Calculated properties

Formula; Space group; System; Functional; Remark; max. power factor/τ (T = 300 K) [×10¹⁰ W/(m K² s)]; max. power factor/τ (T = 600 K) [×10¹⁰ W/(m K² s)]; max. power factor/τ (T = 900 K) [×10¹⁰ W/(m K² s)]
Bi(BF₄)₃; P6₃/m; electrons as charge carriers; r2SCAN+SOC; The electrons are so heavy that they may hop rather than move in bands, which the calculation assumes; 8.6; 7.1; 5.4
K₂YF₅; Pnma; mobile holes (h⁺); r2SCAN+SOC; The holes are so heavy that they may hop rather than move in bands, which the calculation assumes; 4.6; 4.2; 3.8
HfV2O7; Pa-3; electrons; HSE06+SOC; -; 11; 28; 39
Ca₃SiO; Pm3̄m; mobile holes (h⁺); r2SCAN+SOC; The undoped crystal's own electrons and holes change the coefficient by 10 μV/K or more up to 10¹⁸ per cm³ at 300 K, up to 10¹⁹ at 600 K and up to 10¹⁹ at 900 K, and the second set's often at heavier doping and lower temperature too. Those values hang on the gap, and on giving electrons and holes the same relaxation time. r2SCAN usually makes a gap too narrow. HSE06 gives these bands a gap of 0.46 eV; 6.7; 20; 37